Computed values

We ran r2SCAN on a Te–vacancy defect pair (Te(As)–V(Al)) in zinc-blende aluminum arsenide (charge state -2) (remark: such values missed their lab check; one k-point can split like atoms by about 0.3 eV) and found that its initial-state As 3d core-level binding-energy shift relative to the perfect crystal, averaged over 3 atoms 2.8 Å from the defect center is -1.44 eV.

We ran r2SCAN on a C–Te defect pair (C(As)–Te(As)) in zinc-blende gallium arsenide (F-43m) (charge state 0) (remark: such values missed their lab check; one k-point can split like atoms by about 0.3 eV) and found that its initial-state As 3d core-level binding-energy shift relative to the perfect crystal, averaged over 2 atoms 4.4 Å from the defect center is -0.08 eV, its initial-state As 3d core-level binding-energy shift relative to the perfect crystal, averaged over 4 atoms 5.2 Å from the defect center is -0.11 eV, its initial-state As 3d BE shift vs. pristine bulk (one atom, 5.9 Å from defect center) is -0.11 eV and its initial-state As 3d BE shift vs. pristine bulk (one atom, 6.1 Å from defect center) is 0.12 eV.

When a Be–H defect pair (Be(Ga)–H(i)) in CuAu-I ordered InGaAs2 (P-4m2) (ordered model with indium and gallium on alternate (001) planes (actual alloy mostly disordered), defect charge 0) is calculated with r2SCAN (remark: such values missed their lab check; one k-point can split like atoms by about 0.3 eV), the arsenic 3d initial-state chemical shift in binding energy, referenced to the perfect lattice and averaged over the 2 atoms in the lower-valued of 2 distinct sets lying 2.5 Å from the centre of the defect is -0.16 eV, the initial-state As 3d core-level shift (CLS, binding-energy scale) from pristine bulk for one atom in the shell 2.5 Å from the defect center, higher in value of the shell's 2 site classes is 0.36 eV, the initial-state As 3d BE shift vs. pristine bulk (one atom, 2.7 Å from defect center) is -0.21 eV, the initial-state As 3d core-level binding-energy shift relative to the perfect crystal, averaged over 2 atoms 4.6 Å from the defect center is 0.03 eV and the initial-state As 3d BE shift vs. pristine bulk (one atom, 5.2 Å from defect center) is -0.04 eV.